Calculated properties

Task: estimate the PBE result for the (110) face of LaVN2F2 [#74] (10.7 Å thick film).
Answer: electron affinity (EA) 3.92 eV